Simulation summary

HSE06 ΔSCF on r2SCAN+rVV10 geometries run on hydroxylated m-ZrO2(-111) at a bridging OH coverage of 4.5 nm⁻², N atom (in C12H33HfN4; bonded to 2 C and Hf, and to Zr of the surface) of reacted Hf(NEtMe)4 (turned into C12H33HfN4 (with H from the slab, on O and Zr)), 0.75 nm⁻² coverage (remark: its lab check passed, but had no case like this; other products may be lower) finished: N 1s XPS binding energy referred to the vacuum level of the surface before adsorption and calibrated to a single measured peak = 402.61 eV
r2SCAN ΔSCF on r2SCAN+rVV10 geometries run on AlN(0001) with its top Al layer fully capped by NH2 and NH3 in a 3:1 ratio, surface N atom (bonded to 2 H and Al, and to Mo of the adsorbate; accepting an H bond from N, donating 2 H bonds to N; 0.2 Å above the adsorbate-free surface's top heavy atom) beside intact adsorbed MoO2Cl2, 1.00 nm⁻² coverage (remark: its lab check passed, but had no case like this; the slab has an unscreened polarization field; the slab's own field lowers the top's lines by roughly 0.55 eV against the substrate's) finished: N 1s XPS binding energy referred to the vacuum level of the surface before adsorption and calibrated to a single measured peak = 401.82 eV, ΔBE(N 1s) vs. the substrate peak = 1.12 eV, ΔBE_initial(N 1s) vs. substrate peak = 0.82 eV
PBEsol ΔSCF on r2SCAN+rVV10 geometries run on Si(100)-(2×1), with one NH2 and one H on each dimer, and every NH2 on the same side of the row, surface N atom (bonded to 3 H and Si; donating an H bond to Br, donating an H bond to N; level with the adsorbate-free surface's top heavy atom) beside reacted HBr (split into Br (with no bond to the surface) and H (on N)), coverage 0.85 per nm² (remark: its lab check passed, but had no case like this; other products may be lower) finished: N 1s XPS binding energy referred to the vacuum level of the surface before adsorption and calibrated to a single measured peak = 404.55 eV
PBEsol ΔSCF on r2SCAN+rVV10 geometries run on adsorbate-free (111) surface of CoSi2 with Si/Co/Si as its top three atomic layers, N atom (bonded to O and Co, and to Si and Co of the surface) of intact adsorbed Co(CO)3(NO), 0.91 nm⁻² coverage (remark: its lab check passed, but had no case like this; at best metastable, as a reacted form is lower) finished: E_B(N 1s) (E_F = 0, calibrated to one experimental line) = 398.87 eV
r2SCAN ΔSCF on r2SCAN+rVV10 geometries run on gaseous tetrakis(dimethylamino)silane (Si(NMe2)4), N atom (bonded to 2 C and Si; one of 4 alike), isolated gas-phase molecule finished: N 1s binding energy (referenced to the vacuum level, calibrated to one measured line) = 403.56 eV, ΔBE(N 1s) vs. gas-phase NH3 (reference N bonded to 3 H) = -1.96 eV, N 1s XPS shift due to initial-state effects, relative to N with 3 bonded H neighbors in NH3 vapor = -0.19 eV, final-state effect on the N 1s core-electron binding energy shift from N bonded to 3 H in gaseous NH3 = -1.77 eV
r2SCAN ΔSCF on HSE06 geometries run on bilayer of a-Al2O3 on top of a-InGaZnO4, added N atom (bonded to 3 Al at 1.82 to 2.00 Å and 1 In at 2.16 Å; 2.6 Å into the amorphous Al2O3 from the interface) at an O vacancy with added N (charge -1; 2.6 Å into the amorphous Al2O3 from the interface) in a stack (remark: atoms' shifts narrowly missed their lab check; one small model of the interface; includes a wider rearrangement of the stack) finished: N 1s core-level binding energy referenced to the a-InGaZnO4 VBM (calibrated against one experimental line) = 394.25 eV
r2SCAN ΔSCF on r2SCAN+rVV10 geometries run on (0001)-oriented β-Si3N4 with surface concentrations of 6.0 × 10¹⁴ NH2/cm² and 6.0 × 10¹⁴ NH/cm², N atom (in BCl2H5HfN3; bonded to H, B and Hf; donating an H bond to N) of the adsorbed product of the step Hf-N-H* + BCl3 → Hf-N-BCl2* + HCl (earlier: HfCl4 binds at N-H and loses Cl as HCl, then NH3 replaces the grafted group's Cl with NH2, releasing HCl (three times)), 0.67 nm⁻² coverage (remark: its lab check passed, but had no case like this; the product may have lower forms) finished: N 1s XPS binding energy referred to the vacuum level of the surface before adsorption and calibrated to a single measured peak = 400.03 eV, ΔBE(N 1s) vs. the substrate peak = -0.39 eV, ΔBE_initial(N 1s) vs. substrate peak = -0.60 eV, relaxation contribution to the N 1s chemical shift with respect to the substrate peak = 0.21 eV
PBEsol ΔSCF on r2SCAN+rVV10 geometries run on clean Ru(0001) surface, N atom (bonded to 2 H and C, and to Ru of the surface) of intact adsorbed tBuNH2, 0.99 nm⁻² coverage (remark: its lab check passed, but had no case like this) finished: E_B(N 1s) (E_F = 0, calibrated to one experimental line) = 399.52 eV
r2SCAN ΔSCF on r2SCAN+rVV10 geometries run on hydroxylated α-Al2O3(0001), with 15.3 bridging OH per nm², N atom (bonded to 2 C and Zr; accepting an H bond from O; one of 4 alike) of intact adsorbed Zr(NEtMe)4, coverage 0.73 per nm² (remark: its lab check passed, but had no case like this) finished: N 1s XPS binding energy referred to the vacuum level of the surface before adsorption and calibrated to a single measured peak = 401.86 eV
PBEsol ΔSCF on r2SCAN geometries run on O-enriched TiN(001)/monoclinic HfO2(010)/TiN(001) heterostructure (O excess of 3.7 nm⁻²), N atom (bonded to 6 Ti at 2.08 to 2.17 Å; 3.0 Å from the defect's centre; 2.1 Å into the electrode from the electrode's outer plane) at an N vacancy (4.2 Å into the electrode from the electrode's outer plane) in a stack (remark: atoms' shifts narrowly missed their lab check; one small model of the interface) finished: E_B(N 1s) relative to E_F, calibrated to one measured peak = 397.43 eV, shift in the nitrogen 1s binding energy from its average in the interior of the electrode in the structure without the defect = 0.05 eV, N 1s binding energy shift due to initial-state effects, relative to the line averaged over the electrode interior before the defect is introduced = 0.01 eV, total minus initial-state N 1s core-level shift, both measured from the mean line inside the electrode in the defect-free model = 0.04 eV
PBEsol ΔSCF on r2SCAN+rVV10 geometries run on α-cristobalite SiO2(101) with 4.9 single silanols per nm², N atom (in C7H12NOZr; bonded to 2 C and Zr) of the adsorbed product of the step O-Zr(C5H5)(NMe2)2* + H2O → O-Zr(C5H5)(NMe2)(OH)* + HNMe2 (earlier: ZrCp(NMe2)3 binds at O-H and loses NMe2 as HNMe2), coverage 0.61 per nm² (remark: its lab check passed, but had no case like this; the product may have lower forms) finished: N 1s XPS binding energy referred to the vacuum level of the surface before adsorption and calibrated to a single measured peak = 403.62 eV
r2SCAN ΔSCF on r2SCAN+rVV10 geometries run on am-HfO2 with a surface OH concentration of 6.7 per nm², N atom (bonded to 2 C, and to Hf of the surface) of intact adsorbed pyridine, 0.84 nm⁻² coverage (remark: its lab check passed, but had no case like this; one small patch, and a learned potential made the glass) finished: N 1s XPS binding energy referred to the vacuum level of the surface before adsorption and calibrated to a single measured peak = 404.26 eV